Simulation summary

rock-salt vanadium nitride (Fm3̄m) by DFT (r2SCAN) => maximum on-site magnetic moment 1.05 Bohr magnetons, Js 0.00 T, Fermi-level spin polarization magnitude 0.00 %, magnetic energy difference ΔE = E_other − EFM (lowest-energy other order) -141.1 meV per magnetic atom